- α-quartz SiO2 (P3221), B on Si's site next to Mg on Si's site, charge 0, spin 1/2, about C1 symmetry, nucleus: Si with 4 O at 1.56 to 1.64 Å, 4.0 Å from the atom with the most spin: HSE local spin population from Voronoi analysis 0.000 electrons
- sinoite (Si2N2O), B–H defect pair (B_Si–H_i), charge +1, spin 1/2, about C1 symmetry, nucleus: Si with 1 O at 1.61 Å and 3 N at 1.70 to 1.82 Å, 1.82 Å from the atom with the most spin: HSE local spin population from Voronoi analysis -0.003 electrons, atomic s spin population ρ_s (PAW sphere) -0.003 electrons, p-orbital spin population in the atom's PAW sphere -0.008 electrons, d contribution to the site's PAW-sphere spin magnetisation 0.002 electrons
- HfZrO4 (Pc), Ti replacing Hf (Ti_Hf), polar orthorhombic phase, Hf and Zr in alternate (001) planes, charge +1, spin 1/2, about C1 symmetry, nucleus: Zr with 7 O at 2.03 to 2.29 Å, 2.29 Å from the atom with the most spin: HSE (remark: a lower, rearranged state exists) local spin population from Voronoi analysis -0.005 electrons, atomic s spin population ρ_s (PAW sphere) -0.001 electrons, d contribution to the site's PAW-sphere spin magnetisation -0.004 electrons
- Ge-I, divacancy (V_Ge–V_Ge), at the measured lattice, charge -2, spin 1, about C2h symmetry, nucleus: Ge with 3 Ge at 2.48 to 2.52 Å, with the most spin, mean of 4 alike: r2SCAN on HSE06 geometries (remark: the ground state is unsure; probably depends on the cell's size) local spin population from Voronoi analysis 0.141 electrons
- InGaZnO4 (P2/m), Cr replacing Ga (Cr_Ga), Ga and Zn ordered in rows, charge +1, spin 1, about Cs symmetry, nucleus: In with 6 O at 2.14 to 2.23 Å, 3.61 Å from the atom with the most spin, mean of 2 alike: HSE local spin population from Voronoi analysis 0.003 electrons, atomic s spin population ρ_s (PAW sphere) 0.001 electrons, p-orbital spin population in the atom's PAW sphere 0.001 electrons
- bixbyite In2O3 (Ia-3), Co replacing In (Co_In), charge 0, spin 2, on the In site with 6 O at a mean 2.18 Å, about S6 symmetry, nucleus: Co with 6 O at 2.06 to 2.08 Å, part of the defect and with the most spin: PBEsol on HSE06 geometries local spin population from Voronoi analysis 2.970 electrons
- β-Si3N4, Ti–vacancy defect pair (Ti_Si–V_N), charge -3, spin 1, on the N site with 3 Si at a mean 1.74 Å, about Cs symmetry, nucleus: Si with 4 N at 1.66 to 1.76 Å, 3.3 Å from the atom with the most spin: PBEsol on HSE06 geometries (remark: the ground state is unsure) local spin population from Voronoi analysis 0.006 electrons
- monoclinic HfO2, Ru interstitial defect (Ru_i), charge -1, spin 1/2, about C1 symmetry, nucleus: Ru with 4 O at 2.04 to 2.28 Å and 5 Hf at 2.59 to 2.76 Å, part of the defect and with the most spin: PBEsol on HSE06 geometries (remark: this charge is never the stable one) local spin population from Voronoi analysis 0.752 electrons
- 4H-SiC (P63mc), interstitial Co, 4H polytype, charge 0, spin 1/2, about Cs symmetry, nucleus: Si with 4 C at 1.81 to 1.89 Å, 3.79 Å from the atom with the most spin: PBEsol on HSE06 geometries (remark: this charge is never the stable one) local spin population from Voronoi analysis 0.010 electrons
- Si-I, substitutional Ta (Ta_Si), charge -1, spin 1, about Td symmetry, nucleus: Si with 4 Si at 2.36 Å, 6.67 Å from the atom with the most spin, mean of 12 alike: PBEsol on HSE06 geometries local spin population from Voronoi analysis 0.002 electrons
- tetragonal rutile SnO2, N replacing O (N_O), charge +2, spin 1/2, about C1 symmetry, nucleus: Sn with 6 O at 2.01 to 2.20 Å, 2.93 Å from the atom with the most spin: HSE (remark: this charge is never the stable one) local spin population from Voronoi analysis 0.010 electrons, atomic s spin population ρ_s (PAW sphere) 0.005 electrons, p-orbital spin population in the atom's PAW sphere 0.007 electrons, d contribution to the site's PAW-sphere spin magnetisation 0.006 electrons
- wurtzite AlN (P63mc), vacancy of Al next to a vacancy of N, charge +1, spin 1/2, about C1 symmetry, nucleus: N with 3 Al at 1.79 to 1.82 Å, 3.4 Å from the atom with the most spin: r2SCAN on HSE06 geometries local spin population from Voronoi analysis 0.076 electrons
- C (Fd-3m), F on C's site, charge +2, spin 1/2, about C3v symmetry, nucleus: C with 4 C at 1.47 to 1.57 Å, 1.47 Å from the atom with the most spin, mean of 3 alike: r2SCAN on HSE06 geometries local spin population from Voronoi analysis -0.007 electrons
- zinc-blende InP, indium–phosphorus divacancy (V_In–V_P), charge +1, spin 1/2, about Cs symmetry, nucleus: P with 3 In at 2.55 to 2.56 Å, with the most spin: HSE local spin population from Voronoi analysis 0.741 electrons, atomic s spin population ρ_s (PAW sphere) 0.021 electrons, p-orbital spin population in the atom's PAW sphere 0.367 electrons, d contribution to the site's PAW-sphere spin magnetisation -0.001 electrons
- HfSiO4 (I4_1/amd), Hf vacancy (V_Hf), charge -1, spin 1/2, about C1 symmetry, nucleus: Si with 4 O at 1.58 to 1.66 Å, 3.24 Å from the atom with the most spin: DD-PBE0 on HSE06 geometries (remark: this charge is never the stable one) local spin population from Voronoi analysis -0.001 electrons
- alpha-Al2O3, Hf replacing Al (Hf_Al), charge 0, spin 1/2, about C3 symmetry, nucleus: Al with 6 O at 1.82 to 1.99 Å, 2.91 Å from the atom with the most spin, mean of 3 alike: HSE local spin population from Voronoi analysis 0.003 electrons, atomic s spin population ρ_s (PAW sphere) 0.001 electrons, d contribution to the site's PAW-sphere spin magnetisation 0.001 electrons
- monoclinic ZrO2, La replacing Zr (La_Zr), charge +1, spin 1, about C1 symmetry, nucleus: La with 7 O at 2.32 to 2.42 Å, part of the defect, 2.35 Å from the atom with the most spin: r2SCAN on HSE06 geometries (remark: a lower, rearranged state exists) local spin population from Voronoi analysis 0.039 electrons